- BaMgCdGa₂ in No. 22: PBEsol theoretical energy band gap 0.00 eV
- Ir7Al in I4/mmm: MS0 theoretical energy band gap 0.00 eV
- Hf₄Ru₃Zn in No. 123: r2SCAN+rVV10 theoretical energy band gap 0.00 eV
- LaOs₂Ga₂C in No. 123: LDA theoretical energy band gap 0.00 eV
- YMg₂La in No. 225: HSE12 theoretical energy band gap 0.00 eV
- PbZnTe2 in I-42d: r2SCAN0 theoretical energy band gap 1.95 eV
- Rb₂CdGeTe₄ in No. 121: HSE06 theoretical energy band gap 1.52 eV
- NbHfSTe₃ in No. 156: LDA theoretical energy band gap 0.00 eV
- Al: AM05 theoretical energy band gap 0.00 eV; vs measured: band gap = 0 eV (a metal, no gap)
- FePt₂Rh in No. 119: HSE06 theoretical energy band gap 0.00 eV
- Ni₄SnSb in No. 99: PBEsol+SOC theoretical energy band gap 0.00 eV
- Y₂Ni₂Al in No. 71: PBEsol theoretical energy band gap 0.00 eV
- MgCd₃Zn₂O₆ in No. 8: HSE06 theoretical energy band gap 1.81 eV
- NbNiPt in No. 28, in the NbCuNi lattice: HSE06 theoretical energy band gap 0.00 eV
- BeCd₃Te₄ in No. 121, [100], [001] shear strain component = +2.25%: LC-ωPBE theoretical energy band gap 6.33 eV
- Al₅Ga₂P₆As in No. 160, pressurized to 4 GPa: HSE06 theoretical energy band gap 1.95 eV